Relaxed structures from a DFT study of these cases:
- a 2-atom W cluster on bare IrO2(110)
- a single W adatom on bare IrO2(110)
- a 3-atom W cluster on bare IrO2(110)
- a 4-atom W cluster on bare IrO2(110)
- a 5-atom W cluster on bare IrO2(110)
- a 6-atom W cluster on bare IrO2(110)

They can include metastable forms and reference structures, such as a clean host or a free molecule. Learned potentials proposed many of the starting structures, and made any amorphous part.

A slab (Ir36O72W6, net moment 1.2 μB), relaxed in PBEsol with the first 36 atoms held:
114
Lattice="11.395 0 0 -4.3741 10.5221 0 0 0 27.2" pbc="T T F"
O 0 0 2
O 8.767 1.754 2
O 6.139 3.507 2
O 3.51 5.261 2
O 0.882 7.015 2
O -1.746 8.768 2
O 2.398 0.748 3.21
Ir 4.383 0.877 3.21
Ir 10.081 0.877 3.21
O 6.369 1.006 3.21
O -0.23 2.501 3.21
Ir 1.755 2.63 3.21
Ir 7.453 2.63 3.21
O 3.741 2.76 3.21
O 8.536 4.255 3.21
Ir -0.873 4.384 3.21
Ir 4.824 4.384 3.21
O 1.112 4.514 3.21
O 5.908 6.008 3.21
Ir 2.196 6.138 3.21
Ir 7.894 6.138 3.21
O -1.516 6.267 3.21
O 3.28 7.762 3.21
Ir -0.432 7.892 3.21
Ir 5.266 7.892 3.21
O 7.251 8.021 3.21
O 0.652 9.516 3.21
Ir -3.06 9.645 3.21
Ir 2.638 9.645 3.21
O 4.623 9.775 3.21
O 0 0 4.419
O 8.767 1.754 4.419
O 6.139 3.507 4.419
O 3.51 5.261 4.419
O 0.882 7.015 4.419
O -1.746 8.768 4.419
O 4.507 1.006 5.131
O 1.893 2.794 5.125
O -0.757 4.571 5.13
O 7.993 6.341 5.135
O 5.359 8.069 5.142
O 2.769 9.832 5.142
O 2.019 0.178 6.302
Ir 3.117 1.789 6.321
O -0.606 1.933 6.308
Ir 0.485 3.553 6.312
O 8.153 3.69 6.296
Ir -2.172 5.318 6.321
O 5.527 5.444 6.297
Ir 6.598 7.073 6.346
O 2.898 7.197 6.298
O 0.269 8.947 6.311
Ir 0.036 0.05 6.379
Ir 5.741 0.039 6.351
O 6.812 1.674 6.426
Ir 8.796 1.798 6.364
O 4.191 3.422 6.406
Ir 6.169 3.559 6.362
O 1.56 5.185 6.377
Ir 3.543 5.311 6.359
O -1.077 6.94 6.421
Ir 0.913 7.07 6.361
O 7.687 8.694 6.433
Ir -1.723 8.822 6.381
Ir 3.978 8.821 6.36
O 5.071 10.44 6.44
O 1.795 2.596 7.517
O -0.898 4.362 7.488
O 4.359 0.815 7.556
O 7.877 6.179 7.559
O 5.205 7.832 7.58
O 2.607 9.604 7.595
O 8.749 1.745 8.327
O 6.199 3.628 8.325
O 3.6 5.37 8.318
O 0.995 7.204 8.324
O 0.072 0.088 8.368
O -1.708 8.891 8.374
O 1.226 4.626 9.146
Ir -0.728 4.522 9.45
Ir 4.473 0.962 9.503
O -0.111 2.609 9.496
Ir 7.485 2.72 9.539
Ir 1.901 2.755 9.509
Ir 2.28 6.239 9.527
Ir 5.296 8.042 9.528
Ir 10.117 0.968 9.554
O 3.879 2.832 9.618
O 8.644 4.331 9.576
Ir 4.892 4.496 9.562
Ir 7.894 6.26 9.572
O -1.478 6.396 9.611
Ir -0.342 8.031 9.565
Ir -2.996 9.767 9.643
Ir 2.703 9.759 9.56
O 2.518 0.841 9.703
O 6.422 1.103 9.683
O 5.905 6.162 9.69
O 7.252 8.17 9.663
O 0.734 9.63 9.73
O 4.664 9.891 9.746
O 3.34 7.883 9.752
O 8.922 2.063 10.83
O 6.399 3.879 10.848
O 3.378 5.115 10.835
O 0.833 6.901 10.825
O 0.206 0.436 10.94
O -1.815 8.614 10.92
W 0.283 2.362 11.463
W 9.404 3.871 11.597
W -2.001 6.753 11.618
W 0.219 5.273 11.767
W 2.217 3.837 11.883
W 7.418 5.301 11.905

A slab (Ir36O72W6), relaxed in RPBE with the first 36 atoms held:
114
Lattice="11.395 0 0 -4.3741 10.5221 0 0 0 27.2" pbc="T T F"
O 0 0 2
O 8.767 1.754 2
O 6.139 3.507 2
O 3.51 5.261 2
O 0.882 7.015 2
O -1.746 8.768 2
O 2.398 0.748 3.21
Ir 4.383 0.877 3.21
Ir 10.081 0.877 3.21
O 6.369 1.006 3.21
O -0.23 2.501 3.21
Ir 1.755 2.63 3.21
Ir 7.453 2.63 3.21
O 3.741 2.76 3.21
O 8.536 4.255 3.21
Ir -0.873 4.384 3.21
Ir 4.824 4.384 3.21
O 1.112 4.514 3.21
O 5.908 6.008 3.21
Ir 2.196 6.138 3.21
Ir 7.894 6.138 3.21
O -1.516 6.267 3.21
O 3.28 7.762 3.21
Ir -0.432 7.892 3.21
Ir 5.266 7.892 3.21
O 7.251 8.021 3.21
O 0.652 9.516 3.21
Ir -3.06 9.645 3.21
Ir 2.638 9.645 3.21
O 4.623 9.775 3.21
O 0 0 4.419
O 8.767 1.754 4.419
O 6.139 3.507 4.419
O 3.51 5.261 4.419
O 0.882 7.015 4.419
O -1.746 8.768 4.419
O 4.529 1.03 5.176
O 1.913 2.831 5.161
O -0.744 4.584 5.168
O 8.002 6.36 5.168
O 5.371 8.101 5.189
O 2.784 9.842 5.192
O -0.592 1.938 6.342
O 8.159 3.694 6.325
O 5.522 5.456 6.344
Ir 5.751 0.049 6.443
Ir 0.048 0.052 6.445
O 2.034 0.183 6.357
Ir 3.119 1.798 6.399
Ir 8.813 1.805 6.431
Ir 0.485 3.554 6.387
Ir 6.172 3.567 6.414
Ir -2.176 5.317 6.39
Ir 3.535 5.325 6.436
Ir 0.909 7.078 6.438
Ir 6.601 7.072 6.425
O 2.899 7.213 6.372
O 0.278 8.959 6.377
O 6.824 1.679 6.513
O 4.187 3.433 6.491
O 1.552 5.19 6.475
O -1.08 6.936 6.507
O 7.695 8.688 6.526
Ir -1.712 8.823 6.45
Ir 3.986 8.828 6.458
O 5.081 10.445 6.541
O 1.767 2.57 7.62
O -0.92 4.336 7.61
O 7.84 6.099 7.646
O 4.338 0.787 7.681
O 5.224 7.837 7.723
O 2.62 9.619 7.744
O 6.228 3.653 8.411
O 0.104 0.135 8.511
O 8.832 1.84 8.453
O 3.623 5.44 8.466
O 1.032 7.297 8.508
O -1.689 8.893 8.53
O 1.228 4.637 9.223
O -1.443 6.393 9.47
O 3.894 2.88 9.637
Ir -0.75 4.5 9.605
Ir 4.501 0.993 9.651
Ir 10.136 1.007 9.745
O -0.092 2.625 9.718
Ir 1.923 2.788 9.662
Ir 7.487 2.756 9.703
Ir 4.948 4.496 9.726
Ir 5.317 8.057 9.706
Ir 2.732 9.77 9.745
O 6.458 1.124 9.75
Ir 2.293 6.266 9.761
Ir 7.898 6.312 9.753
Ir -0.305 8.092 9.776
O 7.271 8.228 9.792
Ir -2.977 9.816 9.824
O 2.554 0.876 9.914
O 8.591 4.388 9.856
O 4.694 9.92 9.908
O 5.963 6.166 9.985
O 3.381 7.902 10.029
O 0.757 9.687 10.057
O 6.205 3.59 10.949
O 8.901 2.144 11.084
O 3.49 5.119 11.081
O 0.168 0.363 11.21
O 1.092 7.268 11.207
W -1.888 6.864 11.376
O -1.781 8.77 11.389
W 0.327 2.297 11.747
W 0.433 5.492 11.743
W 9.636 3.842 11.969
W 2.3 3.837 12.087
W 0.11 3.936 13.68

A slab (Ir36O72W6), relaxed in PBEsol with the first 36 atoms held:
114
Lattice="11.395 0 0 -4.3741 10.5221 0 0 0 27.2" pbc="T T F"
O 0 0 2
O 8.767 1.754 2
O 6.139 3.507 2
O 3.51 5.261 2
O 0.882 7.015 2
O -1.746 8.768 2
O 2.398 0.748 3.21
Ir 4.383 0.877 3.21
Ir 10.081 0.877 3.21
O 6.369 1.006 3.21
O -0.23 2.501 3.21
Ir 1.755 2.63 3.21
Ir 7.453 2.63 3.21
O 3.741 2.76 3.21
O 8.536 4.255 3.21
Ir -0.873 4.384 3.21
Ir 4.824 4.384 3.21
O 1.112 4.514 3.21
O 5.908 6.008 3.21
Ir 2.196 6.138 3.21
Ir 7.894 6.138 3.21
O -1.516 6.267 3.21
O 3.28 7.762 3.21
Ir -0.432 7.892 3.21
Ir 5.266 7.892 3.21
O 7.251 8.021 3.21
O 0.652 9.516 3.21
Ir -3.06 9.645 3.21
Ir 2.638 9.645 3.21
O 4.623 9.775 3.21
O 0 0 4.419
O 8.767 1.754 4.419
O 6.139 3.507 4.419
O 3.51 5.261 4.419
O 0.882 7.015 4.419
O -1.746 8.768 4.419
O 4.538 1.041 5.133
O 1.925 2.83 5.118
O -0.745 4.585 5.119
O 8.002 6.374 5.128
O 5.379 8.111 5.145
O 2.788 9.852 5.147
O 2.034 0.19 6.297
Ir 3.131 1.803 6.317
O -0.588 1.946 6.28
Ir 0.497 3.566 6.295
O 8.158 3.703 6.262
Ir -2.172 5.329 6.301
O 5.525 5.461 6.282
Ir 6.605 7.083 6.345
O 2.902 7.217 6.299
O 0.278 8.963 6.311
Ir 0.048 0.064 6.382
Ir 5.754 0.057 6.358
O 6.829 1.69 6.442
Ir 8.815 1.818 6.364
O 4.196 3.444 6.421
Ir 6.175 3.577 6.353
O 1.563 5.204 6.379
Ir 3.542 5.333 6.368
O -1.073 6.948 6.429
Ir 0.915 7.086 6.367
Ir -1.711 8.834 6.386
Ir 3.991 8.837 6.37
O 7.699 8.703 6.453
O 5.084 10.459 6.468
O 1.789 2.591 7.499
O -0.913 4.346 7.461
O 7.843 6.098 7.533
O 4.338 0.789 7.559
O 5.224 7.843 7.592
O 2.621 9.621 7.607
O 8.825 1.86 8.33
O 6.22 3.661 8.297
O 3.63 5.448 8.344
O 0.092 0.137 8.38
O 1.027 7.285 8.366
O -1.694 8.904 8.397
O 1.24 4.678 9.009
O -1.425 6.412 9.337
Ir -0.728 4.529 9.4
Ir 4.504 1.047 9.488
O -0.076 2.651 9.465
Ir 1.928 2.834 9.479
Ir 7.499 2.787 9.538
Ir 5.344 8.095 9.528
Ir 10.141 1.033 9.569
O 6.461 1.158 9.591
O 3.905 2.926 9.551
Ir 4.981 4.547 9.564
Ir 2.309 6.318 9.575
Ir 7.933 6.339 9.588
Ir -0.286 8.129 9.593
O 7.294 8.255 9.636
Ir 2.742 9.811 9.554
Ir -2.964 9.851 9.648
O 2.553 0.927 9.717
O 8.63 4.415 9.725
O 6.004 6.208 9.76
O 3.4 7.948 9.79
O 0.768 9.727 9.795
O 4.697 9.946 9.753
O 6.244 3.651 10.747
O 8.923 2.184 10.836
O 3.576 5.257 10.87
O 1.131 7.365 10.94
O 0.164 0.389 10.97
O -1.689 8.883 11.046
W -1.861 6.964 11.198
W 0.268 2.321 11.445
W 0.406 5.611 11.451
W 9.655 3.875 11.698
W 2.313 4.036 11.729
W 0.269 3.951 13.29
